{"formula": "Se vacancy with added O near the interface of amorphous Al2O3 on monolayer WSe2", "case": "1.6 Å from interface 1, on the WSe2 monolayer side", "xc": "HISS", "remark": "one site in one model; one charge is only metastable; includes a wider rearrangement of the stack; the same calculation in HSE06 missed its lab check", "defect level (0/-1) above the valence band edge of monolayer WSe2 [eV]": 2.06}
{"formula": "Se vacancy with added Cl near the interface of amorphous HfO2 on monolayer WSe2", "case": "1.6 Å from interface 1, on the WSe2 monolayer side", "xc": "TASK", "remark": "one site in one model; a metastable level in HSE06; the same calculation in HSE06 missed its lab check", "defect level (+1/0) above the valence band edge of monolayer WSe2 [eV]": 1.12}